Computed values

We ran r2SCAN meta-GGA on the (110) surface of MnCu2Al Heusler alloy (Fm-3m) (6.2 Å film) and found that its calculated E_gap is 0.00 eV. In the lab, bulk MnCu2Al (Heusler, Fm-3m) shows a band gap of 0 eV (metallic, no gap).

When a (112̄0) slab of BaIr (R3̄m) (8.7 Å thick) is calculated with HSE06 hybrid DFT, the calculated E_gap is 0.00 eV.

When a (110) slab of CuPtSb (F4̄3m) (10.7 Å thick) is calculated with HSEsol, the calculated E_gap is 0.00 eV.

When a (112̄0) slab of SrCaNiZn (R3m) (8.3 Å thick) is calculated with r2SCAN+rVV10, the calculated E_gap is 0.00 eV.